DFT results

hafnium tantalum niobium carbide Hf3Ta2NbC6 in P-1, neutral interstitial C (C_i), 24-atom cell; HSE06; density of electronic states g(E) within roughly 0.4 eV on either side of the Fermi level 0.192 states/eV per atom
Ti-Ru-Ga compound Ti4Ru5Ga in P4/mmm, (110) surface, 8.6 Å film; PBEsol; workfunction 4.63 eV
ZrSSe in P2/m, free-standing 2D crystal, 2 layers; rVV10; EA 5.47 eV
(10-10) Zr6CN2 surface in P-31m, 14.7 Å film; LDA (remark: doubtful: it includes the strain energy of another functional's geometry); surface formation energy 2.18 J/m2